Computed values

DFT (PBEsol) predicts that the band of the symmetric C-H stretch of CH3 bonded to Si (one mode per cell) at the reacting site after the step O-H* + SiMe2(NMe2)2 → O-SiMe(NMe2)2* + CH4 on α-cristobalite SiO2(101) surface with 4.9 single silanol groups per nm² (lateral cell size 1.6 nm²) (remark: not checked against measurements; the product may have lower forms) has an infrared intensity (per cell, field normal to the surface) of 1.5 km/mol.